Computed values

formula  case  functional  remark  log10 of the equilibrium fractional coverage by the intact molecule, ignoring reactions (250 °C)
methylated amorphous SiO2 (a model of SiOCH), with 2.8 Si-CH3 and 1.4 OH per nm²  TiI4 adsorbed, 1.45 nm² cell, gas at 10 Pa  transition-state theory on ωB97M-V//r2SCAN+rVV10  not checked against measurements; one patch of a glass that a learned potential made; the slab may have a lower form  -7.8